Calculated properties

At the r²SCAN level, monoclinic Sc6C3Se2 in C2/m shows a bulk modulus of 102 GPa.
At the r²SCAN level, AlTa2O6 in P42/mnm shows a bulk modulus of 259 GPa.
According to r²SCAN, lanthanum borogermanate stillwellite in P31 has a bulk modulus of 143 GPa.
At the r²SCAN level, hexagonal HfZr2 in P6/mmm shows a bulk modulus of 104 GPa.
According to r²SCAN, orthorhombic MgCr2V2S8 in Imm2 has a bulk modulus of 66 GPa.
According to r²SCAN, hexagonal MgPd6Si4 in P-6m2 has a bulk modulus of 165 GPa.
According to r²SCAN, tetragonal BaTaO2N (barium tantalum oxynitride) in P4mm has a bulk modulus of 129 GPa.
According to r²SCAN+rVV10, tetragonal CaAl2Te4 in I422 has a bulk modulus of 31 GPa.
At the r²SCAN level, tetragonal PtAl4Si in P4/mmm shows a bulk modulus of 112 GPa.
According to r²SCAN, B6O in Cmcm has a bulk modulus of 236 GPa. As measured, B6O (R-3m) has a bulk modulus of 228 GPa.
According to r²SCAN, Pd4Cu3Zn2 in P-3m1 has a bulk modulus of 164 GPa.
At the r²SCAN level, orthorhombic MgAuGa2 in Cmcm shows a bulk modulus of 86 GPa.
At the r²SCAN+U level, monoclinic MnAsO4·H2O in C2/c shows a bulk modulus of 63 GPa.
At the r²SCAN level, Ti3WZn2 in P4/mmm shows a bulk modulus of 133 GPa.
According to r²SCAN, tetragonal La4AgAl3 in P4/mmm has a bulk modulus of 50 GPa.
According to r²SCAN, Rh4In3Sn in I4/mmm has a bulk modulus of 170 GPa.
At the r²SCAN+rVV10 level, triclinic Pd(AsF6)2 in P-1 shows a bulk modulus of 21 GPa.
According to r²SCAN, tetragonal Dy2Au2Sn in P42/mnm has a bulk modulus of 88 GPa.
According to r²SCAN, tetragonal Mg2ZrTi in P4mm has a bulk modulus of 62 GPa.
According to r²SCAN, tetragonal Co5Ga4Al in P4/mmm has a bulk modulus of 184 GPa.
According to r²SCAN, tetragonal Ca2Rh4CuSb3 in P-4m2 has a bulk modulus of 113 GPa.
According to r²SCAN, tetragonal CaPtIn6 in P4/mmm has a bulk modulus of 59 GPa.
According to r²SCAN, tetragonal La2ZnGa7 in P-4m2 has a bulk modulus of 76 GPa.
At the r²SCAN+rVV10 level, Ag2CuSbTe4 in I-42m shows a bulk modulus of 49 GPa.
According to r²SCAN, monoclinic V2Pd4Pt3 in C2/m has a bulk modulus of 208 GPa.
According to r²SCAN, Nd3Pt4 in R-3 has a bulk modulus of 110 GPa.
According to r²SCAN, SrAg2SiS4 in I222 has a bulk modulus of 51 GPa.
According to r²SCAN+U, orthorhombic SrCo(AsO4)(OH) in P212121 has a bulk modulus of 89 GPa.
At the r²SCAN level, trigonal CaLaAl2Si2 in P-3m1 shows a bulk modulus of 68 GPa.
According to r²SCAN, orthorhombic RuSbP in Pmn21 has a bulk modulus of 154 GPa.
At the r²SCAN+rVV10 level, monoclinic ZrSbSe4 in C2/m shows a bulk modulus of 32 GPa.
At the r²SCAN level, rhombohedral TiVS3 in R-3 shows a bulk modulus of 92 GPa.